Calculations on a Sn atom occupying an In lattice site in InP (charge +1, no free-carrier scattering, 1e20 defects/cm³, 300 K, relaxation-time approximation) with r2SCAN + T-matrix and Boltzmann transport (remark: this method missed its lab check on dopants that give free carriers; the defect's scattering is probably a little low) yield a frequency below which phonons carry 50% of the heat of 1.4 THz and a phonon mean-free-path threshold below which 50% of heat conduction occurs of 620 nm. Calculations on an O atom (of a hydroxyl; neighbours In at 2.14 Å (which has 5 O), In at 2.20 Å (6 O), Zn at 2.47 Å (5 O); H at 0.994 Å; 0.99 Å from the defect) at interstitial H (charge +1; as a hydroxyl; nearest metals In at 2.5 Å, In at 2.7 Å, In at 2.7 Å, Zn at 2.8 Å and Zn at 3.0 Å) in amorphous In-Ga-Zn oxide (In:Ga:Zn = 5:1:6) (1 eV broadening, energy scale calibrated to ZnO's measured peak) with r2SCAN with half a core hole (remark: not checked against measurements; a learned potential made the glass) yield an absolute height of the 1st of 2 peaks in the oxygen K-edge absorption spectrum of 0.87 Mb and an O K-edge XANES peak height (absolute cross section, 2nd of 2 peaks) of 1.79 Mb. Calculations on tetrakis(dimethylamido)hafnium adsorbed on a full inhibitor layer of 1,2-ethanedithiol (bound by ethanedithiol → C2H4* + 2 S* + H2; 2.0 per nm²) on clean tungsten (110) surface (1.48 nm² cell) with r2SCAN+rVV10 (remark: the inhibitors move aside, over an unknown barrier) yield a shortest distance from the molecule's Hf to an inhibitor's S of 3.00 angstrom, a height of the precursor Hf atom above the topmost heavy atom of the undisturbed layer of 2.8 angstrom and a Bader net charge of the adsorbate of 0.13 e. Calculations on the gas-phase DI channel e⁻ + PO2H → 2e⁻ + P(O)H⁺ + O with PBE0-D3(BJ)//ωB97X-D3(BJ) (remark: not checked against measurements) yield a thermochemical threshold E_th(0 K) of 15.98 eV. Calculations on an isolated pair of neutral Ar and Au atoms (lowest electronic state found, head-on collision, by centre-of-mass energy) with scalar-relativistic PBE0 (remark: not checked against measurements) yield a minimum interatomic separation R_min in a collision at 1 eV of 2.220 angstrom, a minimum interatomic separation R_min in a collision at 3 eV of 1.931 angstrom, a minimum interatomic separation R_min in a collision at 10 eV of 1.641 angstrom, a minimum interatomic separation R_min in a collision at 30 eV of 1.381 angstrom, a minimum interatomic separation R_min in a collision at 100 eV of 1.094 angstrom and a minimum interatomic separation R_min in a collision at 300 eV of 0.854 angstrom. With HSE06 on r2SCAN geometries, we obtain for an O atom (bonded to 2 In and 2 Zn; 2.83 Å from the defect) at interstitial H (charge -1; as H on metal; nearest metals In at 1.8 Å, Ga at 1.9 Å, In at 2.8 Å, In at 3.0 Å and In at 3.2 Å) in amorphous In-Ga-Zn oxide (In:Ga:Zn = 3:1:1) (remark: such values missed their lab check; a learned potential made the glass; usually not the lowest form at this charge) an electric quadrupole coupling constant C_Q of the O-17 nucleus of 3.38 MHz. Calculations on a substitutional Y atom in diamond (C) with G0W0@r2SCAN + r2SCAN relaxation energies (remark: a charge may not be stable; not converged with the cell's size; an unsure finite-size correction; less sure for a partly filled d or f shell; the host's gap may be too narrow; a doubtful quasiparticle; not checked against measurements) yield a (+2/+1) level relative to the valence band maximum of 0.49 eV. With ωB97M-V//ωB97X-D3(BJ), we obtain for the gas-phase dissociative ionization e⁻ + SiPhF3 → SiF3 + Ph⁺ + 2 e⁻ (remark: not checked against measurements) a thermochemical threshold E_th(0 K) of 12.85 eV. Calculations on an N atom (bonded to 2 C, and to Mo of the surface) of intact adsorbed pyridine on adsorbate-free Mo(110) (coverage 0.89 per nm²) with PBEsol ΔSCF on r2SCAN+rVV10 geometries (remark: its lab check passed, but had no case like this) yield an E_B(N 1s) (E_F = 0, calibrated to one experimental line) of 398.18 eV. With transition-state theory on optB88-vdW//r2SCAN+rVV10, we obtain for the reaction Hf(NMe2)4 → C8H23HfN4* + H* (by C-H scission; Hf(NMe2)4 = tetrakis(dimethylamido)hafnium) at a full inhibitor layer of (dimethylamino)trimethylsilane (bound by SiMe3(NMe2) → SiC5H14N* + ½ H2; 2.0 per nm²), less one molecule per cell, on clean cobalt (0001) surface (1.47 nm² cell, gas at 10 Pa) (remark: not checked against measurements; an unconfirmed saddle; assumes that the H is carried off; with estimated vibrations) a log10(r_net / s⁻¹) per site at 150 °C, competing reactions neglected of 1.8, a log10(r_net / s⁻¹) per site at 250 °C, competing reactions neglected of 0.6 and a log10(r_net / s⁻¹) per site at 350 °C, competing reactions neglected of -0.3. Calculations on SiH2F2* dissociation to SiH2F* and F* on Mo/Si-terminated t-MoSi2(110) with optB88-vdW//rev-vdW-DF2 (remark: the same calculation in rev-vdW-DF2 missed its lab check; it probably has a faster way to split) yield an E_a from the adsorbed reactant of 0.72 eV and a transition-state level on the energy profile, with the gas-phase reactant as zero of -0.41 eV. Calculations on Ta (space group Im-3m, cubic) (in uniaxial strain normal to (100), lateral lattice held) with r2SCAN (remark: past the first instability in r2SCAN) yield a length of the most stretched Ta–Ta bond at 39% tensile strain of 4.591 angstrom, a length of the most stretched Ta–Ta bond at 42% tensile strain of 4.690 angstrom, a length of the most stretched Ta–Ta bond at 45% tensile strain of 4.789 angstrom, a length of the most stretched Ta–Ta bond at 48% tensile strain of 4.888 angstrom, a length of the most stretched Ta–Ta bond at 51% tensile strain of 4.987 angstrom and a length of the most stretched Ta–Ta bond at 54% tensile strain of 5.086 angstrom. Calculations on gaseous Mo(C2H4)(CO)5 (name: pentacarbonyl(ethylene)molybdenum) with ωB97M-V//ωB97X-D3(BJ) yield a C 2p character of the excess-electron orbital in the fragmented anion of 48 %, a Mo 4d character of the excess-electron orbital in the fragmented anion of 20 %, an O 2p character of the excess-electron orbital in the fragmented anion of 19 %, an excess-electron MO character beyond the occupied free-atom AO shells in the dissociated anion of 7 % and an excess-electron orbital RMS radius, dissociated anion of 2.3 angstrom. Calculations on Ti on Si's site in β-Si3N4 (space group P63/m) (net spin 1 μB at charge -1 and 2 μB at charge -2) with DD-r2SCAN (remark: such values missed their lab check) yield a free-to-bound emission linewidth at 0 K (hole capture in charge state -2) of 0.55 eV. With HSE06, we obtain for B on Si's site next to interstitial Ni in diamond cubic Si (space group Fd-3m) (net spin 1 μB at charge 0 and 0 μB at charge -1) (remark: such barriers missed their lab check, and real ones can be far lower) an E_b (Marcus), hole capture, q = -1 of 0.28 eV. Calculations on the reaction tBuCOOH → O2CtBu* + H* (by O-H scission, opening one of the surface's Si-O bonds; tBuCOOH = pivalic acid) on amorphous SiO2 with 4.1 OH/nm² (1.45 nm² cell, gas at 10 Pa) with transition-state theory on optB88-vdW//r2SCAN+rVV10 (remark: r2SCAN+rVV10 missed its lab check on sticking probabilities; one patch of a glass that a learned potential made; the product can fall back, so it assumes a further step that takes 1 s; the slab has a lower form; with estimated vibrations) yield a log10(r_net / s⁻¹) per site at 150 °C, competing reactions neglected of -8.3, a log10(r_net / s⁻¹) per site at 250 °C, competing reactions neglected of -7.9, a log10(r_net / s⁻¹) per site at 350 °C, competing reactions neglected of -9.0 and a log10(r_net / s⁻¹) per site at 450 °C, competing reactions neglected of -9.9. Calculations on an O vacancy in amorphous In2O3 (180-atom sample no. 4) with HSE06 (remark: a learned potential made the glass; not checked against measurements; the highest saddle's energy is only estimated) yield an activation energy for long-range migration out of the deepest trap site, charge +2 of 1.18 eV. Calculations on an ordered monolayer of the sulfonic acid C10H5F17O3S (R-SO3H → RSO3* + H*, R = 1H,1H,2H,2H-perfluorodecyl, H* on a surface anion) on adsorbate-free Cu2O(111) (1.61 molecules per nm², 1 per cell) with rev-vdW-DF2 (remark: this kind of calculation missed its lab check; such changes were mostly too negative; a non-stoichiometric surface may be more stable; includes a rearrangement of the surface) yield a ΔWF upon coating (vacuum-level offset, band bending not included) of 0.19 eV. Calculations on a Mo atom (in Cl3Mo; bonded to 3 Cl, and to 4 Si and 3 Co of the surface) of reacted MoCl5 (split into Cl3Mo (on Co and Si), Cl (on Co and Si) and Cl (on Si)) on adsorbate-free (111) surface of CoSi2 with Si/Co/Si as its top three atomic layers (coverage 0.91 per nm²) with PBEsol ΔSCF on r2SCAN+rVV10 geometries (remark: not checked against measurements; other products may be lower; less sure for a transition metal in a compound) yield a Mo 3d5/2 binding energy plus the adsorbate-free surface's work function minus the 3d5/2 binding energy of Mo bonded to 6 C in gaseous molybdenum hexacarbonyl of -2.10 eV. Calculations on Cl on C's site next to interstitial O in 4H-SiC (space group P63mc) (4H polytype, charge 0, spin 1/2, on the quasi-cubic site of C, about Cs symmetry, nucleus: Cl with 2 Si at 2.10 to 2.21 Å and 1 O at 2.29 Å, part of the defect, 2.21 Å from the atom with the most spin) with DD-PBE0 on HSE06 geometries yield a C_Q(³⁵Cl) of -28.6 MHz and a Voronoi spin population of the atom of 0.020 electrons. With transition-state theory on rev-vdW-DF2//r2SCAN+rVV10, we obtain for dicarbonyl(cyclopentadienyl)(ethyl)ruthenium adsorbed on amorphous Al2O3 with 7.2 OH per nm² (1.11 nm² cell, gas at 10 Pa) (remark: not checked against measurements; includes a surface proton's move; one patch of a glass that a learned potential made; the slab has a lower form) a common logarithm of the fraction of sites occupied by the intact molecule at equilibrium at 250 °C, disregarding reactions of -7.6. Calculations on CH3OH(a) → CH3O(a) + H(a) on the Ir(211) facet with RPBE//rev-vdW-DF2 (remark: not checked against measurements) yield a ΔE_rxn (species adsorbed separately) of -0.69 eV. With rev-vdW-DF2, we obtain for O ingress at the Si-terminated (111) face of TiSi2 (C54) (axes a < b < c, 1.5 O atoms/nm², from its most stable site on the surface to that up to 2.15 Å deep) (remark: not checked against measurements; the clean surface is partly reconstructed) an overall activation barrier E_a (not ZPE-corrected) of 1.75 eV, a ZPE-corrected barrier minus uncorrected barrier of -0.02 eV and a frequency prefactor evaluated at 300 °C of 4.3e+12 s⁻¹. With r2SCAN+rVV10, we obtain for antipolar orthorhombic Hf0.5Zr0.5O2 (Pbca) with 9.38% N substitution on the anion sublattice and 4.69% compensating vacancies on the O sublattice (stress-free, one quasi-random Hf16Zr16O55N6 cell) an average Bader charge of Hf of 2.70 e, an average Bader charge of Zr of 2.63 e, an average Bader charge of O of -1.36 e and an average Bader charge of N of -1.77 e.